DFT results

MACE-MPA-0 (machine-learned potential) predicts that Mn2FePtCo2 [P4mm] has an elastic constant C44 of 123.5 GPa, a Poisson's ratio (Hill average) of 0.332, a longitudinal speed of sound in a polycrystal of 5.154 km/s, a transverse speed of sound in a polycrystal of 2.584 km/s and an elastic Debye temperature of 368.3 K. r2SCAN meta-GGA gives Ga$_2$AlAs$_2$Bi [P3m1] an elastic constant C44 of 27.72 GPa, a Poisson's ratio (Hill average) of 0.254, a longitudinal speed of sound in a polycrystal of 4.350 km/s, a transverse speed of sound in a polycrystal of 2.499 km/s and an elastic Debye temperature of 279.9 K. MACE-MPA-0 (machine-learned potential) gives WAs [P4/nmm] (in the WSi lattice) an elastic constant C44 of 189.8 GPa, a Poisson's ratio (Hill average) of 0.321, a longitudinal speed of sound in a polycrystal of 6.905 km/s, a transverse speed of sound in a polycrystal of 3.546 km/s and an elastic Debye temperature of 488.3 K. PET-MAD-S 1.6 (machine-learned potential) gives Ag3SnF7 [R3m] an elastic constant C44 of 16.63 GPa, a Poisson's ratio (Hill average) of 0.377, a longitudinal speed of sound in a polycrystal of 3.558 km/s, a transverse speed of sound in a polycrystal of 1.580 km/s and an elastic Debye temperature of 220.5 K. PET-OMat-S (machine-learned potential) gives Ru7RhNi2 [P3m1] an elastic constant C44 of 111.6 GPa, a Poisson's ratio (Hill average) of 0.284, a longitudinal speed of sound in a polycrystal of 6.205 km/s, a transverse speed of sound in a polycrystal of 3.410 km/s and an elastic Debye temperature of 477.6 K. SevenNet-l3i5 (machine-learned potential) predicts that ordered In$_{0.5}$Al$_{0.5}$Ag$_3$ [P4/mmm] has an elastic constant C44 of 12.58 GPa, a Poisson's ratio (Hill average) of 0.438, a longitudinal speed of sound in a polycrystal of 3.406 km/s, a transverse speed of sound in a polycrystal of 1.133 km/s and an elastic Debye temperature of 145.8 K. PET-OMat-S (machine-learned potential) gives ZnPbTeO6 [P312] an elastic constant C44 of 64.14 GPa, a Poisson's ratio (Hill average) of 0.275, a longitudinal speed of sound in a polycrystal of 5.137 km/s, a transverse speed of sound in a polycrystal of 2.862 km/s and an elastic Debye temperature of 407.8 K. MACE-MPA-0 (machine-learned potential) predicts that SnCo$_2$Pt$_5$ [I4/mmm] (in the Ni$_5$Co$_2$Sn lattice) has an elastic constant C44 of 229.1 GPa, a Poisson's ratio (Hill average) of 0.353, a longitudinal speed of sound in a polycrystal of 6.488 km/s, a transverse speed of sound in a polycrystal of 3.095 km/s and an elastic Debye temperature of 452.5 K. MACE-MPA-0+D3(BJ) (machine-learned potential) gives Mn$_2$HgMgTe$_4$ [R3m] (remark: not the ground state) an elastic constant C44 of 8.94 GPa, a Poisson's ratio (Hill average) of 0.366, a longitudinal speed of sound in a polycrystal of 3.203 km/s, a transverse speed of sound in a polycrystal of 1.470 km/s and an elastic Debye temperature of 154.0 K. PET-OMat-S (machine-learned potential) gives Zn$_3$CuPt$_4$ [I4/mmm] an elastic constant C44 of 81.89 GPa, a Poisson's ratio (Hill average) of 0.344, a longitudinal speed of sound in a polycrystal of 4.148 km/s, a transverse speed of sound in a polycrystal of 2.021 km/s and an elastic Debye temperature of 277.9 K. MACE-MPA-0 (machine-learned potential) predicts that SnPdGd [P$\bar{6}$2m] (in the GdPdAl lattice) has an elastic constant C44 of 59.95 GPa, a Poisson's ratio (Hill average) of 0.348, a longitudinal speed of sound in a polycrystal of 4.329 km/s, a transverse speed of sound in a polycrystal of 2.089 km/s and an elastic Debye temperature of 254.5 K. PET-MAD-S 1.6 (machine-learned potential) predicts that CsCuF6 [R-3] has an elastic constant C44 of 0.75 GPa, a Poisson's ratio (Hill average) of 0.356, a longitudinal speed of sound in a polycrystal of 2.088 km/s, a transverse speed of sound in a polycrystal of 0.988 km/s and an elastic Debye temperature of 129.3 K. DFT-LDA predicts that Pt$_2$Pu [Fd$\bar{3}$m] has an elastic constant C44 of 103.8 GPa, a largest spin moment on one atom of 4.885 μB, a Poisson's ratio (Hill average) of 0.304, a longitudinal speed of sound in a polycrystal of 4.069 km/s, a transverse speed of sound in a polycrystal of 2.160 km/s and an elastic Debye temperature of 274.9 K. BLYP predicts that InZnPTe [R3m] has an elastic constant C44 of 20.26 GPa, a Poisson's ratio (Hill average) of 0.264, a longitudinal speed of sound in a polycrystal of 3.987 km/s, a transverse speed of sound in a polycrystal of 2.259 km/s and an elastic Debye temperature of 240.3 K. PET-OMat-S (machine-learned potential) predicts that RuW$_6$Ta [P4/mmm] has an elastic constant C44 of 125.9 GPa, a Poisson's ratio (Hill average) of 0.312, a longitudinal speed of sound in a polycrystal of 4.934 km/s, a transverse speed of sound in a polycrystal of 2.578 km/s and an elastic Debye temperature of 339.8 K. CHGNet 0.3.0 (machine-learned potential) gives BaSiV$_2$O$_8$ [P$\bar{3}$m1] an elastic constant C44 of 21.36 GPa, a Poisson's ratio (Hill average) of 0.332, a longitudinal speed of sound in a polycrystal of 5.543 km/s, a transverse speed of sound in a polycrystal of 2.781 km/s and an elastic Debye temperature of 374.8 K.